Compound  Case  Functional  Remark  Initial-state term of ΔE_B(Zn 2p3/2) relative to the substrate line [eV]
hydroxylated wurtzite ZnO(0001) (5.6 bridging OH/nm²)  surface Zn atom (bonded to 3 O, and to N of the adsorbate; 1.1 Å below the adsorbate-free surface's top heavy atom) beside the adsorbed product of the step O-H* + Ga(NMe2)3 → O-Ga(NMe2)2* + HNMe2, θ = 0.92 nm⁻²  r2SCAN ΔSCF on r2SCAN+rVV10 geometries  its lab check passed, but had no case like this; the slab has an unscreened polarization field; the slab's own field lowers the top's lines by roughly 0.2 eV against the substrate's; the product may have lower forms  0.20